Calculated properties

We ran r2SCAN+rVV10 on a surface Hf atom (bonded to 6 O, and to O of the adsorbate; 3.2 Å below the adsorbate-free surface's top heavy atom; one of 3 alike) beside intact adsorbed Hf(OMe)4 on amorphous HfO2 surface with OH at an areal density of 6.7 nm⁻² (at a coverage of 0.84/nm²) (remark: one small patch, and a learned potential made the glass) and found that its shortest bond length Hf-O is 2.05 Å, its longest bond length Hf-O is 2.43 Å and its bond length Hf-O (to the adsorbate) is 2.19 Å.
When a Hf atom (in C2H7HfO2S; bonded to 2 O and S, and to 2 O of the surface) of the adsorbed product of the step O-Hf(OMe)3* + H2S → O-Hf(OMe)2(SH)* + MeOH (earlier: Hf(OMe)4 monomer binds at O-H and loses OMe as MeOH) on α-cristobalite SiO2(101) surface with 4.9 single silanol groups per nm² (at a coverage of 0.61/nm²) is calculated with r2SCAN+rVV10 (remark: the product may have lower forms), the shortest bond length Hf-O is 1.88 Å, the longest bond length Hf-O is 1.96 Å, the bond length Hf-S is 2.51 Å, the shortest bond length Hf-O (to the surface) is 1.95 Å, the longest bond length Hf-O (to the surface) is 2.41 Å and the height above the adsorbate-free surface's top heavy atom is 1.3 Å.